Simulation summary

* the reaction CH3CH(CH3)OH* → CH3CH(CH2)OH* + H* on Ru(0001) precovered with 3.1 Me-amd per nm², 1.59 nm² cell, Me-amd: N,N'-dimethylacetamidinate: RPBE//rev-vdW-DF2 (remark: the barrier may be too high, as the path starts above the reactants' lowest state; the reactant is unbound in this method, so this means little) activation barrier from the adsorbed reactant 2.60 eV